First-principles data

Y$_2$TiIr$_4$Ge$_3$ (space group P$\bar{4}$m2, no. 115) by r²SCAN -> average interband dielectric loss factor ε″ over the 800–2500 nm band 26
TlFe$_2$S$_2$ (space group Cmcm, no. 63) by r²SCAN -> bulk-to-shear modulus ratio 2.18, v$_l$ 3.44 km/s, shear wave velocity 1.83 km/s, Debye sound velocity v$_D$ 2.05 km/s, T$_D$ 226 K, minimum phonon thermal conductivity 0.54 W m-1 K-1
Mg$_5$Ag$_6$Ge (space group Immm, no. 71) by r²SCAN -> ratio of absorption cross-section to particle volume for a small sphere suspended in water at wavelengths of 400 to 700 nm 12 μm²/μm³, ratio of absorption cross-section to particle volume for a small sphere suspended in water at wavelengths of 700 to 1350 nm 3.3 μm²/μm³
Cu$_2$PtBr$_5$ (space group P1, no. 1) by HSE06 -> calculated min. direct gap 0.96 eV